Calculated properties

[transition-state theory on CCSD(T)//PBE0-D3(BJ)] gas-phase reaction Sn(nBu)Cl3 → SnHCl3 + C4H8, C4H8: 1-butene (remark: not checked against measurements): log10 of the first-order rate coefficient at the high-pressure limit, in s⁻¹, at 200 °C = -19.4, log10 of the first-order rate coefficient at the high-pressure limit, in s⁻¹, at 300 °C = -13.7, log10 of the first-order rate coefficient at the high-pressure limit, in s⁻¹, at 400 °C = -9.6
[LAK] LaNi2Si2 (I4/mmm), at the r2SCAN equilibrium geometry: product of bulk resistivity and electron mean free path for current along a, with constant mean free path = 12.1 ×10⁻¹⁶ Ω m², resistivity–mean free path product for transport along c, constant-λ approximation = 10.5 ×10⁻¹⁶ Ω m², resistivity-mean free path product ρλ in the constant-λ approximation (from the orientationally averaged conductivity) = 11.5 ×10⁻¹⁶ Ω m²
[ωB97X-D3(BJ)] gaseous MoSF⁻, quintet, anion of: fluorosulfidomolybdenum (remark: a ground state's spin is unsure): zero point energy (ZPE) = 0.070 eV
[harmonic transition-state theory on r2SCAN+rVV10//rev-vdW-DF2] CH3NH* → CH3* + NH* on Si-terminated C54-TiSi2(111) (remark: the same calculation in rev-vdW-DF2 missed its lab check on barriers): 200 °C forward rate constant, log10(k/s⁻¹) = -6.5, 300 °C forward rate constant, log10(k/s⁻¹) = -3.0, 400 °C forward rate constant, log10(k/s⁻¹) = -0.5
[r2SCAN-D4//ωB97X-D3(BJ)] gas-phase dissociative electron attachment e⁻ + NHEt → NEt⁻ + H, parent molecule: ethylaminyl radical (remark: not checked against measurements): thermochemical onset at 0 K = 3.28 eV
[r2SCAN on HSE06 geometries] corundum (Al2O3), defect pair of an O monovacancy and O-site N, q = 0, S = 1/2, approximately C1 symmetry: net unpaired spin on all aluminum atoms combined = 0.66 electrons, net unpaired spin on all nitrogen atoms combined = 0.07 electrons, net unpaired spin on all oxygen atoms combined = 0.27 electrons
[ωB97M-V with measured sublimation enthalpies and rev-vdW-DF2's formation energy of the solid] reaction WOCl4(g) + 10 SiH3Cl(g) → WSi2(s) + 7 SiCl2(g) + SiO(g) + 15 H2(g) (remark: this method missed its lab check): reaction enthalpy at 298 K = 6.73 eV
[r2SCAN+rVV10] w-Al0.75Sc0.25N:B with B at 2.08% of cation sites, fully relaxed, single Al35Sc12BN48 SQS: κ⊥ (static, perpendicular to c, fixed strain) = 9.27, ε33^S (static) = 12.23
[r2SCAN ΔSCF on HSE06 geometries] Al2O3 on Al0.25Ga0.75N(0001), Ga atom (bonded to 3 N at 1.98 to 2.11 Å and 1 Ga at 2.68 Å; 1.8 Å from the defect's centre; 5.9 Å into the Al0.25Ga0.75N from the interface at the Ga face (0001) of Al0.25Ga0.75N) at an N vacancy (charge -1; 6.1 Å into the Al0.25Ga0.75N from the interface at the N face (000-1) of Al0.25Ga0.75N) in a stack (remark: atoms' shifts narrowly missed their lab check; one small model of the interface; the glass has partly ordered): Ga 2p BE shift vs. the same atom without the defect = -0.91 eV
[PBEsol on HSE06 geometries] β-Ga2O3 (C2/m), F on O's site next to a vacancy of Ga, charge 0, spin 1, on the Ga site with 4 O at a mean 1.84 Å and the O site with 3 Ga at a mean 1.91 Å, about C1 symmetry, nucleus: O with 2 Ga at 1.98 Å, with the most spin: isotropic ¹⁷O HFCC = -12.9 MHz, ¹⁷O dipolar hyperfine coupling T (A∥ = a_iso + 2T) = -56.1 MHz, ¹⁷O nuclear quadrupole coupling e²Qq/h = -11.2 MHz, atomic spin population (Voronoi partitioning) = 0.787 electrons
[r2SCAN+rVV10] C2H2 adsorbed on hydroxylated anatase TiO2(001), with 4.7 terminal OH per nm², coverage 0.78 per nm², intact (remark: the real surface's reconstruction is left out): VL shift upon adsorption = -0.13 eV
[DFT (r2SCAN)] heavily F-doped ZnO (P6₃mc) at a doping level of 8.8×10²⁰ cm⁻³ (2.08% of O replaced), neutral dopants arranged periodically, fixed undoped r2SCAN cell, without spin-orbit interaction (remark: not checked against measurements): Fermi level relative to the conduction band minimum of the undoped host at the same electron concentration with a jellium background = 1.064 eV
[r2SCAN+rVV10] isolated ZrO2(111) slab of 5 cation planes built from the cubic P-43m phase, 2 O replaced by NH on each surface per 45 Å² cell (remark: not checked against measurements; the film left that phase as it relaxed, and what it became depends on the search): excess normal force per unit width per face along the 7.22 Å cell edge (positive in tension) = 4.08 N/m, half the slab's total excess 2D stress perpendicular to the 7.22 Å lattice vector (tensile positive) = 5.04 N/m, excess shear stress per face along the 7.22 Å cell edge (absolute value) = 0.82 N/m
[r2SCAN+rVV10] bare (0001)-oriented cobalt surface, C atom (bonded to 3 H and C) of intact adsorbed EtOH, adsorbate coverage of 1.19 per nm²: minimum C–H bond length = 1.09 angstrom, length of the longest carbon–hydrogen bond = 1.10 angstrom, bond length d(C-C) = 1.51 angstrom, height along the surface normal, measured from the adsorbate-free slab's topmost heavy atom = 3.5 angstrom
[transition-state theory on r2SCAN+rVV10] adsorbate-free GaAs(001)-β2(2×4), reaction SiH4(g) → SiH3* + H* (dissociative adsorption) at the two atoms of one dimer (bare As and bare As), dimer in the top layer, surface cell of 2.55 nm² (remark: this method missed its lab check on barriers; a lower path may exist): log10(rate/s⁻¹) per free site from the gas at 1 Torr, 400 °C = -9.8, log10(rate/s⁻¹) per free site from the gas at 1 Torr, 550 °C = -7.3, log10(rate/s⁻¹) per free site from the gas at 1 Torr, 700 °C = -5.6, log10(k/s⁻¹) from the adsorbed state at 400 °C = -3.0, log10(k/s⁻¹) from the adsorbed state at 550 °C = -0.2, log10(k/s⁻¹) from the adsorbed state at 700 °C = 1.7
[PBE0-D3(BJ)//ωB97X-D3(BJ)] gaseous i-C4H10, name: isobutane: vertical IE = 11.14 eV, IE_ad = 10.11 eV
[optB88-vdW//rev-vdW-DF2] ligand-loss step Co(cyclo[CCHCHCHCH])(ad) → cyclo[CCHCHCHCH](ad) + Co(ad) on the Al/Co-terminated (110) facet of CoAl (remark: this method puts whole depositions too far uphill; the program warned about an electronic state): reaction energy with each species adsorbed separately = 0.52 eV
[PBEsol + defect scattering theory] Rh (Fm-3m), F in an interstitial position: specific residual resistivity (dilute limit) = 4.19 μΩ cm per at.%
[RPBE//rev-vdW-DF2] CH3NC(CH3)(O)NCH3_ads → Me-amd_ads + O_ads on the (10-11) face of Ru, Me-amd: N,N'-dimethylacetamidinate: transition-state energy relative to the adsorbed reactant = 0.46 eV
[r2SCAN+rVV10] Al0.67Sc0.33N constrained to the flat-layered hexagonal structure and containing 12.5% Zn on a cation basis plus compensating V_N on 4.17% of the N sublattice, fully relaxed, single Al26Sc16Zn6N46 SQS: average Bader charge of Al = 2.50 e, average Bader charge of Sc = 1.88 e, average Bader charge of Zn = 1.04 e, average Bader charge of N = -2.20 e
[DFT (r2SCAN)] amorphous InGaZnO4, Zn atom (bonded to 3 O and 1 H; to 4 O without the defect; 1.99 Å from the defect) at an O vacancy holding one H (charge +1; as H on metal; the missing O was bonded to 1 In and 3 Zn; nearest metals Zn at 1.8 Å, Zn at 2.0 Å, In at 2.2 Å, Zn at 2.6 Å and Ga at 3.3 Å) (remark: not checked against measurements; a learned potential made the glass; without the cell's charged background, about 0.2 eV higher per unit of positive charge; with the core hole its sign may differ): initial-state Zn 1s core-level shift (CLS) from the mean Zn binding energy in the defect-free film = 0.70 eV, initial-state ΔBE(Zn 1s) vs. the same atom without the defect = 0.76 eV
[DFT-LDA] carbon-doped Hf0.5Zr0.5O2 in the polar Pca2_1 phase, C on 3.12% of cation sites, fully relaxed, single Zr16Hf15CO64 SQS (remark: not checked against measurements): lattice constant a = 5.196 angstrom, unit-cell dimension along the b axis = 5.002 angstrom, lattice constant c = 5.018 angstrom
[LDA on PBEsol geometries] a-Ti54C36N10, quenched from the melt (remark: some light atoms bonded to each other; a learned potential made the glass): DOS at EF = 0.49 states/(eV atom)
[ωB97M-V//ωB97X-D3(BJ)] the gas-phase dissociative ionization e⁻ + ZnH(vinyl) → Zn(vinyl) + H⁺ + 2 e⁻ (remark: not checked against measurements): thermochemical onset at 0 K = 16.89 eV
[hybrid DFT (HSE06)] cubic In2O3, In-site Sc, lowest-energy configuration for each charge state (remark: the supercell may bias an open shell's anisotropy; not checked against measurements): change in charged-state formation energy at EF = VBM, q = +1, hydrostatic ΔV/V = -1.5% = -12 meV, change in charged-state formation energy at EF = VBM, q = +1, hydrostatic ΔV/V = +1.5% = 9 meV, strain-induced change in formation energy of the defect in charge state +1 with the Fermi level at the valence band maximum, most favourable orientation, (001) biaxial strain of -2% = -102 meV, E_form(ε = -1%) − E_form(ε = 0), uniaxial σ ∥ [110], q = +1, EF = EV, lowest-energy orientation = -29 meV, E_form(ε = +1%) − E_form(ε = 0), uniaxial σ ∥ [110], q = +1, EF = EV, lowest-energy orientation = -7 meV
[rev-vdW-DF2//r2SCAN+rVV10] wurtzite-phase ZnO(0001), hydroxylated at 5.6 bridging OH per nm², with a subsequently adsorbed load of 1.8 HCl per nm², simulation cell with a 1.08 nm² cross-section parallel to the surface (remark: a rebuilt layer, which a real surface needn't reach; the polar slab has an unscreened field): change in the vacuum level from the unmodified surface, with potentials aligned deep in the slab = 1.37 eV
[rev-vdW-DF2] reaction Ni(CH3N(CH3)CHCH(CH3)O)(dmap)* → Ni(dmap)* + CH3N(CH3)CHCH(CH3)O* on Si-terminated NiSi2(111), dmap: 1-dimethylamino-2-propoxide (remark: this method puts whole depositions too far uphill): reaction energy with each species adsorbed separately = -1.33 eV
[r2SCAN+rVV10] a free-standing (100) film of 8 cation layers cut from tetragonal (P42/nmc) HfO2, indexed on a 3.6 × 3.6 × 5.2 Å cell, with 3 × (O added as a peroxide) on each face per 37 Å² cell (remark: not checked against measurements; it may have no barrier to the lower form; only metastable): σ_surf along the 5.16 Å cell vector (tension-positive convention) = 1.11 N/m, surface stress perpendicular to the 5.16 Å cell edge (tensile positive) = 0.99 N/m, magnitude of the surface stress fxy (x along the 5.16 Å cell edge) = 0.34 N/m
[PBE0-D3(BJ)//ωB97X-D3(BJ)] gaseous MoBr2(CO)3, name: dibromotricarbonylmolybdenum (remark: not checked against measurements): vertical detachment energy (VDE) of the anion = 3.85 eV
[ωB97M-V//ωB97X-D3(BJ)] the gas-phase dissociation WCl4Br⁺ → WCl3Br⁺ + Cl (remark: not checked against measurements): dissociation energy at 0 K = 2.06 eV
[hybrid DFT (HSE06)] TaB (Cmcm), r2SCAN structure, axes c < a < b: product of bulk resistivity and electron mean free path for current along a, with constant mean free path = 19.5 ×10⁻¹⁶ Ω m², ρλ along the b axis at constant λ = 13.2 ×10⁻¹⁶ Ω m², resistivity–mean free path product for transport along c, constant-λ approximation = 13.0 ×10⁻¹⁶ Ω m², resistivity-mean free path product ρλ in the constant-λ approximation (from the orientationally averaged conductivity) = 14.7 ×10⁻¹⁶ Ω m²
[hybrid DFT (HSE06)] SiO2/Si(001), Si atom (bonded to 1 O at 1.67 Å and 3 Si at 2.36 to 2.57 Å; 1.4 Å from the defect's centre; 0.6 Å into the Si from the interface) at an O vacancy (charge 0; 0.5 Å into the amorphous SiO2 from the interface) in a stack (remark: one small model of the interface): ground-state IAO charge of Si = 0.50 e